Crystal & Space group & Case & Functional & Remark & Result \\
\hline
bare Rh(111) surface & - & surface Rh atom (bonded to 9 Rh, and to Cl of the adsorbate; 0.1 Å above the adsorbate-free surface's top heavy atom; one of 2 alike) beside intact adsorbed SiMe2Cl2, 1.01 nm⁻² coverage & RPBE ΔSCF on r2SCAN+rVV10 geometries & its lab check passed, but had no case like this; at best metastable, as a reacted form is lower & core-level Rh 3d5/2 binding energy (from the Fermi level, calibrated to one measured line) 306.82 eV; core-level Rh 3d5/2 binding-energy shift (relative to the substrate's own line) -0.40 eV \\
monoclinic HfO$_2$ & - & complex formed by a Ca dopant on a Hf site and a Ta dopant on a Hf site, charge -2, spin 1/2, about C1 symmetry, nucleus: O with 1 Hf at 1.98 Å, 1 Ta at 1.99 Å and 1 Ca at 2.33 Å, 1.99 Å from the atom with the most spin & r2SCAN on HSE06 geometries & in a test radical the isotropic part was over 25% off the all-electron value & isotropic ¹⁷O hyperfine coupling a 1.52 MHz; axial ¹⁷O hyperfine coupling b (A∥ = a + 2b) -3.14 MHz \\
anatase TiO$_2$ (I41/amd) doped with Sb on 1.56% of the Ti sites (4.6×10²⁰ cm⁻³) & - & neutral dopants in a periodic supercell, undoped r2SCAN lattice parameters, without SOC & TASK on r2SCAN geometries & not checked against measurements & shift of the valence band edge on doping (aligned at the host's cores) -0.028 eV; spectral weight kept by the valence band edge 99 %; share of the valence band edge on Sb 0.1 %; shift of the conduction band edge on doping (aligned at the host's cores) 0.034 eV; spectral weight kept by the conduction band edge 98 %; share of the conduction band edge on Sb 0.0 % \\
diffusion of the pair of substitutional Al and a vacancy on Si sites along the Σ5 (310)[001] symmetric tilt grain boundary in fluorite NiSi2 & - & - & DFT (r2SCAN) & not checked against measurements; a lower path may exist & migration barrier (along [001]) 1.51 eV; migration barrier (along [1-30]) 1.71 eV; migration barrier in the easiest direction minus the bulk's 0.07 eV; migration barrier in the easiest direction minus the bulk's, plus the segregation energy 0.53 eV \\
amorphous In-Ga-Zn oxide (In:Ga:Zn = 1:2:1) & - & Zn atom (bonded to 4 O at 1.94 to 2.03 Å), defect-free, quenched sample 5 & r2SCAN with semicore states & such values missed their lab check; a learned potential made the glass & quadrupole coupling C_Q of ⁶⁷Zn 16.9 MHz \\
P42/nmc-phase Hf$_{0.5}$Zr$_{0.5}$O$_2$ with 6.25% Si cation substitution and uncompensated vacancies on 1.56% of the O sites & - & zero external stress, random alloy modelled by one Hf$_{15}$Zr$_{15}$Si$_2$O$_{63}$ SQS & HSE06 on r2SCAN+rVV10 geometries & the same calculation in r2SCAN+rVV10 missed its lab check; the tetragonal cell is distorted, and is tetragonal only on average & energy relative to the polar Pca21 phase -12.5 meV per formula unit \\
cubic Ni$_3$Si & Pm$\bar{3}$m, cubic & Mo dopant on a Ni site, element-rich limits at μ$_i$ = μ$_i$(pure element) or where a vacancy formation energy reaches zero, other compounds neglected & RPBE on r2SCAN geometries & not checked against measurements & solution energy (Ni-rich, Mo from bulk Mo) 1.48 eV; solution energy (Si-rich, Mo from bulk Mo) 0.92 eV \\
amorphous Ga2O3 & - & Ga atom (bonded to 5 O; 3.98 Å from the defect) at an O vacancy holding one H (charge +1; as H on metal; the missing O was bonded to 3 Ga; nearest metals Ga at 1.8 Å, Ga at 2.2 Å, Ga at 2.3 Å, Ga at 3.1 Å and Ga at 3.6 Å) & LAK on r2SCAN geometries & such values missed their lab check; a learned potential made the glass; the sign means little, as η is near 1 & quadrupole coupling C_Q of ⁷¹Ga 12.5 MHz \\
α-quartz SiO$_2$ & P3$_2$21, trigonal & complex formed by a Si vacancy and a H interstitial defect, spin-polarized, total moment 1 μB at charge state 0 and 0 μB at charge state -1, not the lowest-energy structure but a metastable one at charge state -1 & DD-r2SCAN & one vibration describes it poorly; such values missed their lab check & Huang Rhys factor (charge 0, from the geometry of charge -1) 59; effective phonon energy (charge 0, along the 0/-1 configuration coordinate) 36 meV; Huang Rhys factor (charge -1, from the geometry of charge 0) 45; effective phonon energy (charge -1, along the 0/-1 configuration coordinate) 48 meV; emission width at 0 K (hole capture at charge -1) 0.62 eV \\
thermal ALD of TiSi on Si-terminated TiSi(210) (axes b < c < a) from Ti(CH3)2Cp2, then SiH3Cl & - & doses: 10 Pa for 2 s then 100 Pa for 10 s, with 5 s purges & a mean-field microkinetic model on optB88-vdW//rev-vdW-DF2 (worse than guessing on published processes) & this model missed its lab check; growth from the precursor alone may be false; the model has no sink for the precursor's carbon, so any that stays limits growth; no growth of TiSi, with solid SiC favoured; that may be false, as this functional puts deposition too far uphill & net Si growth per cycle (400 °C) 0.020 atoms/nm²; net Ti growth per cycle (400 °C) 0.010 atoms/nm² \\
SiF$_3$–OGa(OH)$_2$(H$_2$O) molecule in water & - & reactant, before attack at the bond written as a dash & B3LYP-D4/C-PCM & - & Si-O distance (bond to the leaving group) 1.563 Å \\
aqueous reaction of OH⁻ with [Ga(OH)$_3$-OSi(OH)$_3$]⁻ (a cluster representing a silicate of Ga) that breaks the Ga–O bond & - & explicit solvation by 3 extra waters, 1 molar etchant, hydrolytic mechanism & B3LYP-D4/C-PCM & this method missed its lab check; continuum solvation is poor at so high a charge; the metal has fewer neighbors than in many solids, so may react far more easily than its film; the metal may hold too few waters; ωB97M-V's barriers on metals are below measured ones; forms with a further bridge, which can be much lower, were left out & Gibbs energy rise at 25 °C (between the two points that set ωB97M-V's barrier) 39.8 kJ/mol \\
4-atom bismuth cluster on the (111) surface of aluminum & - & energetically preferred 3D or upright adsorption geometry & r2SCAN+rVV10 & - & shortest Bi-Bi distance within the cluster 3.00 Å; shortest distance to a surface Al atom 2.81 Å; net Hirshfeld spin moment on the cluster 0.0 μB; adhesion energy against the free cluster frozen in this shape (positive if bound) 4.97 eV \\
[Pb(HSO$_4$)(H$_2$O)$_5$]+ in water & - & roughly octahedral, singlet, ligand bound by 1 sulfuryl O, protonated at sulfuryl O; ligand, in any protonation state: sulfate & ωB97M-V/SMD//B3LYP-D4 with no outer waters & - & intrinsic atomic orbital charge on Pb 1.33 e; intrinsic atomic orbital charge on the hydrogen sulfate ligand -0.89 e; mean intrinsic atomic orbital charge per water ligand 0.11 e; intrinsic atomic orbital charge on the most positive H 0.432 e \\
TiN(100) + 2.8 I/nm² (adsorbed on the bare surface) & - & removal of one surface atom as TiI(g), simulation cell with a 0.71 nm² cross-section parallel to the surface & RPBE//r2SCAN+rVV10 & not checked against measurements; an upper bound & removal energy (at the easiest site found, with any ligands taken from the surface) 6.75 eV \\
cubic Y$_2$O$_3$ & Ia$\bar{3}$, cubic & complex formed by an Al dopant on an Y site and a H interstitial defect, charge 0, spin 1/2, on the Y site with 6 O at a mean 2.28 Å, about C1 symmetry, nucleus: O with 4 Y at 2.23 to 2.31 Å and 1 H at 2.49 Å, 2.49 Å from the atom with the most spin & r2SCAN on HSE06 geometries & this charge is never the stable one; in a test radical the isotropic part was over 25% off the all-electron value & isotropic ¹⁷O hyperfine coupling a -12.1 MHz; axial ¹⁷O hyperfine coupling b (A∥ = a + 2b) -6.30 MHz \\